Simulation summary

When CoNi2Cu [P4/mmm] is calculated with SevenNet-0 (machine-learned potential), the elastic constant C44 is 76.46 GPa, the Poisson's ratio (Hill average) is 0.363, the longitudinal speed of sound in a polycrystal is 5.357 km/s, the transverse speed of sound in a polycrystal is 2.483 km/s and the elastic Debye temperature is 371.2 K. We ran PET-OMat-S (machine-learned potential) on Ti₂Cd [I4/mmm, #139] (on the lattice of Ti2Ir) and found that its lowest optical phonon at the zone centre (negative if imaginary) is 209.8 cm⁻¹. We ran r²SCAN on NbV₃Au₄Al₄ [C2/m, #12] (remark: not the ground state) and found that its net moment is 0.57 μB/atom. We ran MS-B86bl on NbTi5C6 [P-3m1] and found that its density of states within about 0.4 eV of the Fermi level is 0.206 states/eV per atom.